{"formula": "CoMgMnPt", "sg": "P42/mmc", "xc": "hybrid DFT (HSE06)", "net moment [μB/atom]": 1.40}
{"formula": "CrIr6Zr", "sg": "P4/mmm", "xc": "DFT-PBEsol", "energy of formation [eV/atom]": -0.44}
{"formula": "CaGe2IrV", "sg": "I-4m2", "xc": "DFT (LDA)", "remark": "without LO-TO splitting", "top optical phonon [cm-1]": 300}
{"formula": "C10H10O4S2", "sg": "P-1", "case": "at 8 GPa", "xc": "SCAN", "hole mass (harmonic mean over directions) [m_e]": 1.012}
{"formula": "AlBa2O6Ta", "sg": "Fm-3m", "xc": "TM", "volume [Å³/atom]": 12.7}
{"formula": "TiGeO4", "sg": "I41/amd", "xc": "DFT (r2SCAN)", "mean electron mass [m_e]": 3.16}
{"formula": "Pb2SSe2Zn", "sg": "Cmc21", "xc": "HLE16", "calculated smallest direct gap [eV]": 2.425}
{"formula": "Al3La2Pd4Si", "sg": "P-4m2", "case": "+2.4% biaxial (100) strain at constant perpendicular cell length", "xc": "DFT-PBEsol", "remark": "doubtful", "density of states within about 0.2 eV of the Fermi level [states/eV per atom]": 0.644}
{"formula": "BaCa2Sn4", "sg": "Immm", "xc": "AM05", "energy of formation [eV/atom]": -0.63}
{"formula": "BaSiO3", "sg": "P212121", "case": "at 6 GPa", "xc": "DD-r²SCANH", "calculated band gap [eV]": 8.53}
{"formula": "AsLiMn", "sg": "P4/nmm", "case": "(100) biaxial strain, ε = +0.5%", "xc": "DFT-PBEsol", "net moment [μB/atom]": 0.00}
{"formula": "CrCsS2", "sg": "Immm", "xc": "DFT (r2SCAN)", "energy of formation [eV/atom]": -1.12}